Compound, Space group, System, Functional, Remark, Result, lab value
Tl2ZnSnS4, No. 121, -, r2SCAN meta-GGA, -, r2SCAN-calculated ε_inf 7.04, -
Mn7Ru3, P21, -, r2SCAN meta-GGA, -, formation enthalpy -0.11 eV per atom, -
LiBC4N4(110) surface, No. 215, -, r2SCAN meta-GGA, -, surface energy σ 0.24 J/m2, -
K3Tl3Bi2, No. 63, -, r2SCAN+rVV10, -, formation enthalpy -0.32 eV per atom, -
Ga2Hf5N3, R-3m, compare: mixture, DFT-LDA, -, theoretical Kohn–Sham gap in the local-density approximation (LDA) 0.00 eV, -
Ti6ON2, No. 162, -, r2SCAN meta-GGA, -, B_0 193 GPa, -
Cu2MgSiS4, Pmn21, -, HSE06 with spin-orbit coupling, -, "E_g,dir − E_g (HSE06+SOC) 0.00 eV; HSE06 band gap reduction due to spin-orbit coupling 0.00 eV", -
Y2GaS, No. 63, neutral Ga monovacancy, r2SCAN meta-GGA, -, net moment change per monovacancy (ΔM_vac) 0.00 Bohr magnetons, -
ZnInAsSe, No. 160, -, r2SCAN+rVV10, -, minimum swap energy ΔE_swap over pairs of unlike atoms 0.24 eV, -
Li4MgHg(10-2) surface, No. 11, -, r2SCAN meta-GGA, -, surface energy σ 0.63 J/m2, -
Mn3PtO8, No. 166, -, r2SCAN+U+rVV10, the magnetic order is undecided, net magnetization 0.75 μB per atom, -
MgRh3, Pm-3m, -, r2SCAN meta-GGA, -, atomic volume 14.2 Å^3/atom, -
Ru4BeSi3, I4/mmm, -, r2SCAN meta-GGA, -, formation enthalpy -0.64 eV per atom, -
Co2MnGe, No. 225, -, r2SCAN meta-GGA, -, B_0 212 GPa, -
Sb3S2, R-3m, -, r2SCAN+rVV10, -, theoretical density 5.54 g cm⁻³; E_hull (compound itself excluded from the hull) 127 meV atom⁻¹; crystal binding energy relative to isolated atoms 2.99 eV per atom; DOS at the Fermi level 0.51 per eV per atom, -
AuRhTe4, C2/m, -, r2SCAN+rVV10, -, shear elastic modulus 28 GPa; Young's modulus E 71 GPa, -
α-Ti(10-11) surface, No. 194, -, r2SCAN meta-GGA, -, surface energy σ 2.12 J/m2, Ti (P63/mmc): mean surface energy 1.7 J/m²
Fe4Pt5Zn(105) surface, No. 123, slab: large, r2SCAN meta-GGA, -, E_ad of N using r²SCAN 0.04 eV; E_ad of O using r²SCAN -0.30 eV; r2SCAN adsorption energy of N relative to that of O 0.35 eV, -
Pb16Zr12Ti3OsO48, No. 1, -, r2SCAN meta-GGA, -, formation enthalpy -2.57 eV per atom, -
chalcopyrite BeSiAs2(110) surface, No. 122, -, r2SCAN meta-GGA, "on (110), next to As and Si", r²SCAN co-adsorption energy of adjacent H2 fragments -1.28 eV, -
HfTc2Sb, Fm-3m, (331) surface, r2SCAN+rVV10, -, electron work function 4.39 eV, -
AgCd2InS4, Cm, -, "the study of doping limits (r2SCAN+rVV10, against HSE06's band edges)", -, "n-type dopability limit below the conduction-band minimum (CBM) 0.28 eV; lowest Fermi level attainable by p-type doping, referenced to the VBM 0.44 eV", -
CrSnSbO6, No. 102, -, r2SCAN+U, -, shear elastic modulus 110 GPa; Young's modulus E 283 GPa, -
ZnMoN2, No. 186, -, r2SCAN meta-GGA, -, formation enthalpy -0.43 eV per atom, -
Ba7PbW16O48, No. 12, -, DFT (PBEsol), -, shear elastic modulus 43 GPa; Young's modulus E 112 GPa, -
Zr3Ge, No. 86, -, r2SCAN meta-GGA, -, mean E_vac for a set of vacancies 2.45 eV, -
CuAu-I GaAlAs2, -, -, HSE06 hybrid DFT, -, atomic volume 22.9 Å^3/atom, -
Dy3AsSe2, No. 71, -, r2SCAN+rVV10, -, atomic volume 23.6 Å^3/atom, -
Zr5PdSb3, No. 193, -, r2SCAN meta-GGA, -, shear elastic modulus 62 GPa; Young's modulus E 159 GPa, -
cubic perovskite SrSiO3, -, N dopant on an O site, "r2SCAN, against HSE06's band edges", -, donor transition level below the conduction band minimum 3.39 eV; depth of the deepest N level 2.14 eV; acceptor ionization energy 2.14 eV, -
Li16Mn7MoTe8O48, No. 146, -, HSE06 hybrid DFT, -, formation enthalpy -1.55 eV per atom, -
Li3LaAs2(01-11) surface, No. 164, -, r2SCAN meta-GGA, -, surface energy σ 0.63 J/m2, -